Simulation summary

InTiSe2 in P-6m2
functional: r2SCAN meta-GGA
plasma frequency: 3.45 eV
Fermi-surface rms average of vF: 4.54 ×10⁵ m/s
interconnect figure of merit ρλ: 23.2 ×10⁻¹⁶ Ω m²
smallest intraband plasma frequency: 2.12 eV
highest plasma frequency ωp in any direction: 3.96 eV
resistivity–mean free path product along the best axis: 18.4 ×10⁻¹⁶ Ω m²

TaPt6Cu5 in Cmmm, no. 65
functional: r2SCAN meta-GGA
plasma frequency: 4.81 eV
Fermi-surface rms average of vF: 6.18 ×10⁵ m/s
interconnect figure of merit ρλ: 13.9 ×10⁻¹⁶ Ω m²
smallest intraband plasma frequency: 4.50 eV
highest plasma frequency ωp in any direction: 5.05 eV
resistivity–mean free path product along the best axis: 12.9 ×10⁻¹⁶ Ω m²

Mg8Cu2Al4Si7 in Pm, no. 6
functional: r2SCAN meta-GGA
plasma frequency: 3.21 eV
Fermi-surface rms average of vF: 5.58 ×10⁵ m/s
interconnect figure of merit ρλ: 29.7 ×10⁻¹⁶ Ω m²
smallest intraband plasma frequency: 1.62 eV
highest plasma frequency ωp in any direction: 4.92 eV
resistivity–mean free path product along the best axis: 14.4 ×10⁻¹⁶ Ω m²

Nb6MoIr in Amm2, no. 38
functional: r2SCAN meta-GGA
plasma frequency: 5.63 eV
Fermi-surface rms average of vF: 6.40 ×10⁵ m/s
interconnect figure of merit ρλ: 10.6 ×10⁻¹⁶ Ω m²
smallest intraband plasma frequency: 5.17 eV
highest plasma frequency ωp in any direction: 6.20 eV
resistivity–mean free path product along the best axis: 9.03 ×10⁻¹⁶ Ω m²